{"compound": "TlNdP2S7(100) surface", "space_group": "P2_1/c", "system": "top layer Tl, then 2 S", "method": "r2SCAN+rVV10", "surface energy per unit area [J m-2]": 0.23}
{"compound": "beta-CaB4O7(100) surface", "system": "top layer a half-occupied layer of CaO, then B", "method": "r²SCAN", "surface energy per unit area [J m-2]": 1.43}
{"compound": "Pr2O2Se(0001) surface", "space_group": "P-3m1", "system": "top layer O, then Pr", "method": "r²SCAN", "surface energy per unit area [J m-2]": 1.01}
{"compound": "NaTi5Se8(20-1) surface", "space_group": "C2/m", "system": "top layer a half-occupied layer of Na, then Se", "method": "r²SCAN", "surface energy per unit area [J m-2]": 0.21}
{"compound": "Yb2MgSi2", "space_group": "P4/mbm", "system": "(201) surface, ending in Si over Yb", "method": "r²SCAN", "surface energy per unit area [J m-2]": 1.10}
{"compound": "GeVO2(0001) surface", "space_group": "R-3m", "system": "top layer a half-occupied layer of Ge, then O", "method": "r²SCAN", "surface energy per unit area [J m-2]": 0.43}
{"compound": "RuP2O7(011) surface", "space_group": "P-1", "system": "top layer a half-occupied layer of O, then P, a half-occupied layer of O and 2 O", "method": "r²SCAN", "surface energy per unit area [J m-2]": 0.95}
{"compound": "Hg3CdSe4", "space_group": "Pmn21", "system": "(010) surface, ending in HgCdSe2 over Hg2Se2", "method": "r2SCAN+rVV10", "surface energy per unit area [J m-2]": 0.33}
{"compound": "Zn2Si2AsP3(001) surface", "space_group": "C2", "system": "top layer a half-occupied layer of As, then Zn", "method": "r²SCAN", "surface energy per unit area [J m-2]": 1.01}
{"compound": "TlCdBr3(102) surface", "space_group": "Pnma", "system": "top layer Tl, then Br", "method": "r2SCAN+rVV10", "surface energy per unit area [J m-2]": 0.28}
{"compound": "LiMg2RuH7(10-10) surface", "space_group": "P6_3/mmc", "system": "top layer Mg2H3, then 4 H", "method": "r²SCAN", "surface energy per unit area [J m-2]": 0.48}
{"compound": "Ag4OF2", "space_group": "C2/m", "system": "(100) surface, ending in half a plane of F over 2 Ag", "method": "r²SCAN", "surface energy per unit area [J m-2]": 0.51}
{"compound": "VIr2Al8(100) surface", "space_group": "Immm", "system": "top layer VIr2Al8, then VIr2Al8", "method": "r²SCAN", "surface energy per unit area [J m-2]": 1.87}
{"compound": "LaI", "space_group": "P63/mmc", "system": "(10-10) surface, ending in I over 2 La", "method": "r2SCAN+rVV10", "surface energy per unit area [J m-2]": 0.67}
{"compound": "mullite-type Bi2Fe4O9(100) surface", "system": "top layer Bi, then FeO", "method": "r2SCAN+U", "surface energy per unit area [J m-2]": 0.86}
{"compound": "RbMnF4·H2O", "space_group": "C2/c", "system": "(11-1) surface, ending in H over Rb", "method": "r2SCAN+U", "surface energy per unit area [J m-2]": 0.25}
{"compound": "Cs2P3(111) surface", "space_group": "Fmmm", "system": "top layer Cs, then P, Cs and P", "method": "r2SCAN+rVV10", "surface energy per unit area [J m-2]": 0.22}
{"compound": "PuSi(210) surface", "space_group": "Pnma", "system": "top layer Si, then Pu", "method": "r²SCAN", "surface energy per unit area [J m-2]": 1.16}
{"compound": "SrYAgSe3(011) surface", "space_group": "Cmcm", "system": "top layer Ag, then Se", "method": "r2SCAN+rVV10", "surface energy per unit area [J m-2]": 0.60}
{"compound": "BiGa2S4(100) surface", "space_group": "P4/nnc", "system": "top layer 2 S, then BiGa2", "method": "r²SCAN", "surface energy per unit area [J m-2]": 0.28}
{"compound": "Sr3PdIrO6(010) surface", "space_group": "C2/c", "system": "top layer Sr2O2, then Sr", "method": "r²SCAN", "surface energy per unit area [J m-2]": 1.05}
{"compound": "TlTbS2(10-14) surface", "space_group": "R-3m", "system": "top layer S, then TlTb", "method": "r2SCAN+rVV10", "surface energy per unit area [J m-2]": 0.57}
{"compound": "Rb2WO4", "space_group": "C2/m", "system": "(20-1) surface, ending in Rb over O", "method": "r²SCAN", "surface energy per unit area [J m-2]": 0.22}
{"compound": "MgNb2O4(011) surface", "space_group": "Pbcm", "system": "top layer a half-occupied layer of Nb, then 2 O, MgNb, 2 O and Nb", "method": "r²SCAN", "surface energy per unit area [J m-2]": 2.17}